Within HSE06 (on a learned potential's structures, which DFT didn't relax again where its forces were small, with any size correction from that potential's own relaxations, and in HSE06's lattice), orthorhombic Ag3S4Sb [Pmn21, no. 31] (ion: Ag, by: vacancy, directions: 1) is found to have a V_Ag hopping barrier E_mig for the easiest percolating pathway at the HSE06 level of 0.37 eV.